First-principles data

| Crystal | Space group | System | experiment | Method | Remark | Ionization potential [eV] |
|---|---|---|---|---|---|---|
| TlCl2Br | Cm | ultrathin sheet, 1L | - | r2SCAN+D3(BJ) | doubtful | 7.82 |
| CsAc2F7 | Cmmm | (100) surface, 3.9 Å film | - | DFT-PBEsol | - | 7.53 |
| YAlO3 | - | (010) film, about 11 Å thick (on the ordered crystal's own axes), with S for the outermost O | - | optB86b-vdW | - | 6.46 |
| SnMn2F6(11-20) | P-31m | film thickness 11.1 Å | - | DFT-r2SCAN | - | 5.28 |
| AgK4Cl5(100) | I4 | film thickness 4.8 Å | - | r2SCAN+D4 | - | 5.25 |
| Au2Ca2PSb(11-20) | P3m1 | film thickness 4.4 Å | - | DFT-HSE06 | - | 3.87 |
| AgCsCl2(100) | P4/nmm | film thickness 12.4 Å | - | DFT-HSE06 | - | 6.10 |
| Bi2Sr2O2S3(010) | C2/m | film thickness 7.9 Å | - | SCAN+rVV10 | - | 4.80 |
| Sb2S2Te | R-3m | sheet, 3 layers | - | r2SCAN+D4 | - | 5.92 |
| BiAlPt2Zr2(110) | I-42d | film thickness 4.5 Å | - | HISS+SOC | - | 3.94 |
| SrGeV2O8(110) | C2/m | film thickness 9.2 Å | - | DFT-HSE06 | - | 9.32 |
| HgCd3S4(010) | Pmn21 | film thickness 14.3 Å | - | DFT-PBEsol | - | 5.86 |
| VMnInF6(11-20) | P312 | film thickness 11.0 Å | - | DFT-PBEsol | - | 4.51 |
| SnCd2GeAs4(100) | I-42m | film thickness 8.8 Å | - | r2SCAN+D3(BJ)-ATM | - | 4.98 |
| HgCu2GeSe2Te2(110) | Fmm2 | film thickness 11.9 Å | - | DFT-r2SCAN | - | 4.80 |
| cadmium iodide | P-3m1 | ultrathin sheet, 4L | - | TASK | - | 6.83 |
| MgBa2S2I2(100) | I4/mmm | film thickness 5.0 Å | - | WC | - | 5.38 |
| BaMgS2 | - | (001) film, about 9 Å thick (on the ordered crystal's own axes), with Ca for the outermost Ba | - | DFT (LDA) | - | 5.28 |
| CeYbSe3(110) | Cmcm | film thickness 7.6 Å | - | DFT-PBEsol | - | 4.66 |
| RbSb(010) | P21/c | film thickness 10.7 Å | - | DFT-r2SCAN | - | 3.01 |
| silicon carbide(010) | Cm | film thickness 5.9 Å | SiC (cubic, F-43m): ionisation energy 7 eV (photoemission threshold) | WC | - | 4.81 |
| scandium(III) telluride(010) | C2/m | film thickness 12.2 Å | - | r2SCAN+SOC | - | 4.95 |
| Ga2TeS | - | neutral Vac_S in a sheet, 48-atom supercell | - | DFT-HSE06 | doubtful | 5.19 |
| Ga6Te3SeS2 | Cm | ultrathin sheet, 1L | - | rVV10 | doubtful | 5.41 |